Calculated properties

Formula  Space group  System  Method  Result
ordered AlSb₀.₁₂₅As₀.₈₇₅  #216  substitutional bismuth on the arsenic site, alloy with ordered site occupancy, 4b crystallographic site with 4 adjacent aluminum atoms, 2.48 Å away on average  r2SCAN meta-GGA  Bader charge of the Bi atom (defect charge 0) -1.78 e
stibnite antimony sulfide  -  substitutional bismuth on the antimony site, Wyckoff position 4c, coordinated by 6 S at an average distance of 2.84 Å  r²SCAN+rVV10  Bader charge of the Bi atom (defect charge +2) 1.41 e; Bader charge of the Bi atom (defect charge 0) 1.34 e; Bader charge of the Bi atom (defect charge -2) 1.32 e
YAG (YAG)  #230  substitutional bismuth on the aluminum site, at the 16a Wyckoff position with 6 O nearest neighbours, average distance 1.92 Å  r2SCAN meta-GGA  Bader charge of the Bi atom (defect charge +2) 2.68 e; Bader charge of the Bi atom (defect charge +1) 2.27 e; Bader charge of the Bi atom (defect charge 0) 1.97 e
ordered In₀.₅Al₀.₅P  #115  substitutional bismuth on the aluminum site  r2SCAN meta-GGA  Bader charge of the Bi atom (defect charge +2) 0.83 e; Bader charge of the Bi atom (defect charge +1) 0.85 e; Bader charge of the Bi atom (defect charge 0) 0.87 e
cubic boron nitride  -  substitutional bismuth on the boron site  r2SCAN meta-GGA  Bader charge of the Bi atom (defect charge +2) 2.23 e; Bader charge of the Bi atom (defect charge +1) 1.94 e; Bader charge of the Bi atom (defect charge 0) 1.69 e